DFT-r2SCAN gives a Ga atom (bonded to 4 O; 2.79 Å from the defect) at an O vacancy holding two H (charge +2; as one H on metal and a hydroxyl; the missing O was bonded to 3 Ga; nearest metals Ga at 2.0 Å, Ga at 2.1 Å, Ga at 2.3 Å, Ga at 2.8 Å and Ga at 3.1 Å) in amorphous In-Ga oxide (In:Ga = 1:2) (remark: not checked against measurements; a learned potential made the glass; without the cell's charged background, about 0.2 eV higher per unit of positive charge; with the core hole its sign may differ) an initial-state Ga 1s core-level binding energy shift relative to the Ga average in the defect-free film of -0.23 eV and an initial-state Ga 1s core-level binding energy shift relative to the same atom in the defect-free structure of 0.10 eV.

DFT-r2SCAN predicts that a Ga atom (bonded to 4 O; 3.48 Å from the defect) at an O vacancy with one H 3.9 Å away (charge +1; as H on metal; the missing O was bonded to 3 Ga; the metals nearest to the vacant site are Ga at 1.8 Å, Ga at 2.1 Å, Ga at 2.4 Å, Ga at 2.9 Å and Ga at 3.2 Å) in non-crystalline Ga-Zn oxide of metal composition Ga:Zn = 5:1 (remark: not checked against measurements; a learned potential made the glass; without the cell's charged background, about 0.2 eV higher per unit of positive charge; with the core hole its sign may differ) has an initial-state Ga 1s core-level binding energy shift relative to the Ga average in the defect-free film of 0.12 eV and an initial-state Ga 1s core-level binding energy shift relative to the same atom in the defect-free structure of 0.04 eV.